We ran r2SCAN on HfRh4Zn2Ga [P4/mmm] (remark: metallic, and in good metals electrons carry most of the heat) and found that its electronic thermal conductivity by Wiedemann Franz at 300 K is 94 W/(m K), its bulk over shear modulus is 2.28, its longitudinal sound speed is 5.28 km/s, its transverse sound speed is 2.78 km/s, its mean sound speed is 3.11 km/s, its Debye temperature is 382 K and its minimum lattice thermal conductivity is 1.0 W/(m K). When Nb2GaC MAX phase [P63/mmc] is calculated with r2SCAN (remark: metallic, and in good metals electrons carry most of the heat), the electronic thermal conductivity by Wiedemann Franz at 300 K is 31 W/(m K), the bulk over shear modulus is 1.68, the longitudinal sound speed is 6.63 km/s, the transverse sound speed is 3.82 km/s, the mean sound speed is 4.24 km/s, the Debye temperature is 518 K and the minimum lattice thermal conductivity is 1.3 W/(m K). We ran r2SCAN on tetragonal Al$_{5}$IrTi [#123] (remark: metallic, and in good metals electrons carry most of the heat) and found that its electronic thermal conductivity by Wiedemann Franz at 300 K is 38 W/(m K), its bulk over shear modulus is 1.77, its longitudinal sound speed is 6.39 km/s, its transverse sound speed is 3.63 km/s, its mean sound speed is 4.03 km/s, its Debye temperature is 475 K and its minimum lattice thermal conductivity is 1.2 W/(m K). When La2PdCuGe4 [Amm2] is calculated with r2SCAN (remark: metallic, and in good metals electrons carry most of the heat), the electronic thermal conductivity by Wiedemann Franz at 300 K is 14 W/(m K), the bulk over shear modulus is 2.08, the longitudinal sound speed is 4.52 km/s, the transverse sound speed is 2.45 km/s, the mean sound speed is 2.73 km/s, the Debye temperature is 296 K and the minimum lattice thermal conductivity is 0.70 W/(m K). When rhombohedral Sc$_{8}$As$_{4}$PS$_{3}$ [#166] is calculated with r2SCAN (remark: metallic, and in good metals electrons carry most of the heat), the electronic thermal conductivity by Wiedemann Franz at 300 K is 43 W/(m K), the bulk over shear modulus is 1.43, the longitudinal sound speed is 6.64 km/s, the transverse sound speed is 3.99 km/s, the mean sound speed is 4.41 km/s, the Debye temperature is 490 K and the minimum lattice thermal conductivity is 1.1 W/(m K). We ran r2SCAN on cubic Cu$_{5}$Sc [#216] (remark: metallic, and in good metals electrons carry most of the heat) and found that its electronic thermal conductivity by Wiedemann Franz at 300 K is 29 W/(m K), its bulk over shear modulus is 2.71, its longitudinal sound speed is 5.15 km/s, its transverse sound speed is 2.56 km/s, its mean sound speed is 2.88 km/s, its Debye temperature is 363 K and its minimum lattice thermal conductivity is 1.0 W/(m K). When AlB2-type TaB$_{2}$ [#191] is calculated with r2SCAN (remark: metallic, and in good metals electrons carry most of the heat), the electronic thermal conductivity by Wiedemann Franz at 300 K is 62 W/(m K), the bulk over shear modulus is 1.54, the longitudinal sound speed is 6.93 km/s, the transverse sound speed is 4.09 km/s, the mean sound speed is 4.53 km/s, the Debye temperature is 645 K and the minimum lattice thermal conductivity is 1.9 W/(m K). Experimentally, it has a Debye temperature of 545 K. We ran r2SCAN on cubic Cd$_{3}$Nb [#221] (remark: metallic, and in good metals electrons carry most of the heat) and found that its electronic thermal conductivity by Wiedemann Franz at 300 K is 53 W/(m K), its bulk over shear modulus is 1.99, its longitudinal sound speed is 4.38 km/s, its transverse sound speed is 2.40 km/s, its mean sound speed is 2.68 km/s, its Debye temperature is 296 K and its minimum lattice thermal conductivity is 0.71 W/(m K). When tetragonal PtPdRhTa [#119] is calculated with r2SCAN (remark: metallic, and in good metals electrons carry most of the heat), the electronic thermal conductivity by Wiedemann Franz at 300 K is 47 W/(m K), the bulk over shear modulus is 2.40, the longitudinal sound speed is 5.06 km/s, the transverse sound speed is 2.62 km/s, the mean sound speed is 2.93 km/s, the Debye temperature is 353 K and the minimum lattice thermal conductivity is 0.94 W/(m K). We ran r2SCAN on CuPt-type AgPd (remark: metallic, and in good metals electrons carry most of the heat) and found that its electronic thermal conductivity by Wiedemann Franz at 300 K is 260 W/(m K), its bulk over shear modulus is 2.98, its longitudinal sound speed is 4.30 km/s, its transverse sound speed is 2.07 km/s, its mean sound speed is 2.33 km/s, its Debye temperature is 275 K and its minimum lattice thermal conductivity is 0.74 W/(m K). When V3WRu2 [P4/mmm] is calculated with r2SCAN (remark: metallic, and in good metals electrons carry most of the heat), the electronic thermal conductivity by Wiedemann Franz at 300 K is 12 W/(m K), the bulk over shear modulus is 2.31, the longitudinal sound speed is 6.17 km/s, the transverse sound speed is 3.23 km/s, the mean sound speed is 3.62 km/s, the Debye temperature is 450 K and the minimum lattice thermal conductivity is 1.2 W/(m K). When orthorhombic Cu$_{4}$Y$_{3}$Ge$_{4}$ [#71] is calculated with r2SCAN (remark: metallic, and in good metals electrons carry most of the heat), the electronic thermal conductivity by Wiedemann Franz at 300 K is 35 W/(m K), the bulk over shear modulus is 1.44, the longitudinal sound speed is 5.41 km/s, the transverse sound speed is 3.24 km/s, the mean sound speed is 3.59 km/s, the Debye temperature is 412 K and the minimum lattice thermal conductivity is 0.98 W/(m K).